Simulation summary

GGA-PBEsol predicts that LuSbO4 in P2/c, No. 13 (using the LuBiO4 cell parameters) has a mean distance to the nearest neighbour of 2.013 Å and a mean distance from the Sb site to its 4 nearest neighbours of 1.960 Å.

GGA-PBEsol gives Ti2CdCl4 in C2/m (on the lattice of Ti2CdBr4) a mean distance to the nearest neighbour of 2.575 Å and a mean distance from the Cl site to its 3 nearest neighbours of 2.512 Å.

r2SCAN meta-GGA predicts that WMoGeSi3 in P4mm, No. 99 (under biaxial strain of +2.25% in the (001) plane, other dimensions fixed) has a mean distance to the nearest neighbour of 2.591 Å, a shortest distance from Ge to its first shell of neighbours of 2.612 Å and a longest distance from Ge to its first shell of neighbours of 2.741 Å.

r2SCAN meta-GGA gives Y2CoNi4Si3 in P-4m2, No. 115 (uniaxially strained by +2% along [100], zero transverse strain) a mean distance to the nearest neighbour of 2.460 Å, a shortest distance from Y to its first shell of neighbours of 3.038 Å and a longest distance from Y to its first shell of neighbours of 3.124 Å.

r2SCAN meta-GGA predicts that a sheet of BiOI (+0.75% biaxial strain in its plane) has a mean distance to the nearest neighbour of 2.703 Å, a height between the outermost atoms of 6.126 Å, a shortest distance from Bi to its first shell of neighbours of 2.354 Å and a longest distance from Bi to its first shell of neighbours of 2.354 Å.

r2SCAN+D3(BJ) predicts that Ta2Te3 in C2/m, No. 12 (uniaxially strained by -1.5% along [010], zero transverse strain) has a mean distance to the nearest neighbour of 2.798 Å, a shortest distance from Te to its first shell of neighbours of 2.777 Å and a longest distance from Te to its first shell of neighbours of 2.881 Å.

r2SCAN meta-GGA predicts that ScCuAl4Ge2 in R-3m, No. 166 (shear strain of +2.4% between the [0001] and [11-20] directions) has a mean distance to the nearest neighbour of 2.508 Å, a shortest distance from Al to its first shell of neighbours of 2.434 Å and a longest distance from Al to its first shell of neighbours of 2.946 Å.

r2SCAN meta-GGA predicts that Hf2IrPtCu2Al2 in P-4m2 (on the lattice of Ti2IrPtCu2Al2) has a mean distance to the nearest neighbour of 2.631 Å and a mean distance from the Hf site to its 8 nearest neighbours of 2.637 Å.

GGA-PBEsol predicts that MgTaCo2 in Fm-3m (on the lattice of MgTaRu2) has a mean distance to the nearest neighbour of 2.682 Å and a mean distance from the Co site to its 8 nearest neighbours of 2.682 Å.

r2SCAN meta-GGA gives In2AgAu3Sn3 in P3m1, No. 156 (using the In2CuAu3Sn3 cell parameters) a mean distance to the nearest neighbour of 2.778 Å and a mean distance from the Ag site to its 10 nearest neighbours of 3.036 Å.

HSE06 hybrid DFT predicts that SiGe5N8 in Pm (+3.6% shear strain between [001] and [010]) has a mean distance to the nearest neighbour of 1.798 Å, a shortest distance from Ge to its first shell of neighbours of 1.814 Å and a longest distance from Ge to its first shell of neighbours of 1.863 Å.

r2SCAN meta-GGA gives MnP-type rhodium monoarsenide (uniaxially strained by +1.6% along [001], zero transverse strain) a mean distance to the nearest neighbour of 2.428 Å, a shortest distance from As to its first shell of neighbours of 2.428 Å and a longest distance from As to its first shell of neighbours of 2.672 Å.

r2SCAN meta-GGA gives HfW2CrN2 in P4mm, No. 99 (using the TiW2CrN2 cell parameters) a mean distance to the nearest neighbour of 2.098 Å and a mean distance from the Hf site to its 5 nearest neighbours of 2.162 Å.

r2SCAN meta-GGA gives YNiGe2 in Cmcm, No. 63 (under biaxial strain of +3% in the (010) plane, other dimensions fixed) a mean distance to the nearest neighbour of 2.545 Å, a shortest distance from Ge to its first shell of neighbours of 2.314 Å and a longest distance from Ge to its first shell of neighbours of 2.543 Å.

rVV10 gives C22H12S2 in P21 (+3% shear strain between [010] and [100]) a mean distance to the nearest neighbour of 1.213 Å, a shortest distance from H to its first shell of neighbours of 1.089 Å and a longest distance from H to its first shell of neighbours of 1.092 Å.

r2SCAN meta-GGA gives Pt3Ag5 in Cmmm, No. 65 (shear strain of +6.75% between the [100] and [010] directions) a mean distance to the nearest neighbour of 2.765 Å, a shortest distance from Pt to its first shell of neighbours of 2.758 Å and a longest distance from Pt to its first shell of neighbours of 3.003 Å.

r2SCAN meta-GGA gives barium metaphosphate in C2/c, No. 15 (using the BaAs2O6 cell parameters) a mean distance to the nearest neighbour of 1.733 Å and a mean distance from the P site to its first shell of neighbours of 1.681 Å.

HSE06 hybrid DFT predicts that BeGa2Te4 in I-4, No. 82 (under biaxial strain of +2% in the (001) plane, other dimensions fixed) has a mean distance to the nearest neighbour of 2.540 Å, a shortest distance from Ga to its first shell of neighbours of 2.648 Å and a longest distance from Ga to its first shell of neighbours of 2.667 Å.

r2SCAN meta-GGA gives La4Bi3Te in P2/c, No. 13 (under biaxial strain of +1% in the (100) plane, other dimensions fixed) a mean distance to the nearest neighbour of 3.315 Å, a shortest distance from Bi to its first shell of neighbours of 3.302 Å and a longest distance from Bi to its first shell of neighbours of 3.342 Å.

r2SCAN meta-GGA gives V4AlSn in I422, No. 97 (using the Ta4AlSn cell parameters) a mean distance to the nearest neighbour of 2.341 Å and a mean distance from the V site to its 5 nearest neighbours of 2.742 Å.

r2SCAN meta-GGA gives La4Ag2CdGa in R-3m, No. 166 (using the La4Ag2InGa cell parameters) a mean distance to the nearest neighbour of 3.252 Å and a mean distance from the Cd site to its 14 nearest neighbours of 3.545 Å.

GGA-PBEsol predicts that Ru2Ir3Co in Amm2, No. 38 (uniaxially strained by +2% along [100], zero transverse strain) has a mean distance to the nearest neighbour of 2.624 Å, a shortest distance from Ir to its first shell of neighbours of 2.590 Å and a longest distance from Ir to its first shell of neighbours of 2.751 Å.

r2SCAN meta-GGA gives Ti2Ta2Nb2C3 in C2/m, No. 12 (uniaxially strained by +1.5% along [100], zero transverse strain) a mean distance to the nearest neighbour of 2.156 Å, a shortest distance from C to its first shell of neighbours of 2.149 Å and a longest distance from C to its first shell of neighbours of 2.213 Å.

r2SCAN meta-GGA gives HgCdSeTe in P-4m2, No. 115 (using the HgZnSeTe cell parameters) a mean distance to the nearest neighbour of 2.638 Å and a mean distance from the Cd site to its 4 nearest neighbours of 2.648 Å.

r2SCAN+D3(BJ) predicts that Sn4SeS3Te4 in Cm, No. 8 (shear strain of +2.4% between the [010] and [100] directions) has a mean distance to the nearest neighbour of 2.720 Å, a shortest distance from S to its first shell of neighbours of 2.613 Å and a longest distance from S to its first shell of neighbours of 2.664 Å.

rev-vdW-DF2 gives nickel(II) oxide in Pca21, No. 29 (using the SnO cell parameters) a mean distance to the nearest neighbour of 1.790 Å and a mean distance from the Ni site to its 3 nearest neighbours of 1.824 Å.

r2SCAN meta-GGA gives Sr2AuCuP2 in P-6m2, No. 187 (using the Sr2NiCuP2 cell parameters) a mean distance to the nearest neighbour of 2.582 Å and a mean distance from the Au site to its 3 nearest neighbours of 2.304 Å.

r2SCAN meta-GGA gives Hg2Mg3S4Se in R3m, No. 160 (shear strain of +4.5% between the [11-20] and [0001] directions) a mean distance to the nearest neighbour of 2.486 Å, a shortest distance from Mg to its first shell of neighbours of 2.442 Å and a longest distance from Mg to its first shell of neighbours of 2.546 Å.

HSE06 hybrid DFT predicts that Al5GaP5As in Pmm2, No. 25 (shear strain of +6.75% between the [001] and [010] directions) has a mean distance to the nearest neighbour of 2.353 Å, a shortest distance from Ga to its first shell of neighbours of 2.348 Å and a longest distance from Ga to its first shell of neighbours of 2.412 Å.

GGA-PBEsol gives a 2D sheet of americium oxybromide (both in-plane lattice constants changed by +0.75%) a mean distance to the nearest neighbour of 2.584 Å, a height between the outermost atoms of 5.596 Å, a shortest distance from O to its first shell of neighbours of 2.286 Å and a longest distance from O to its first shell of neighbours of 2.286 Å.

HSE06 hybrid DFT predicts that a 2D sheet of GeBiSbSe4 has a mean distance to the nearest neighbour of 2.718 Å, a height between the outermost atoms of 10.75 Å, a lattice constant a of 4.006 Å, a lattice constant b of 6.965 Å and a mean distance from the Se site to its first shell of neighbours of 2.940 Å.

r2SCAN meta-GGA gives HfPd2In in P4/mmm (+1.6% biaxial strain in the (001) plane, other dimensions held) a mean distance to the nearest neighbour of 2.859 Å, a shortest distance from Pd to its first shell of neighbours of 2.818 Å and a longest distance from Pd to its first shell of neighbours of 2.984 Å.